First-principles data

r2SCAN gives CaF2 (calcium fluoride) (Fm-3m) (fluorite-type structure, in shear on (111) along [11-2], other stresses relaxed) (remark: past the first instability in r2SCAN) a length of the most stretched Ca–F bond at 28% shear strain of 2.790 Å.

LAK predicts that hexagonal close-packed ruthenium (remark: not checked against measurements) has a product of bulk resistivity and electron mean free path for current along a, with constant mean free path of 5.14 ×10⁻¹⁶ Ω m², a product of bulk resistivity and electron mean free path for current along c, with constant mean free path of 3.78 ×10⁻¹⁶ Ω m² and a (ρ₀λ)_avg, average over transport directions, constant mean free path of 4.59 ×10⁻¹⁶ Ω m².